Task: estimate the HISS result for AgCu₅Ni₂ [Pmm2] (uniaxial strain ε = -3% along [100]).
Answer: volume 12 Å3/atom

Q: What does r2SCAN+SOC give for Ag₃Au₈ [C2/m] (-1.5% equibiaxial strain in (001))?
A: The mean density of states in a window of roughly ±0.4 eV centred on EF is 0.267 states/eV per atom.

Task: estimate the r2SCAN+D3(BJ) result for CH4N2Te [P21/c].
Answer: formation energy per atom -0.1 eV atom⁻¹

Q: What does LDA+U give for KUO3 [Pm-3m]?
A: The magnetization M is 0.2 μB/atom.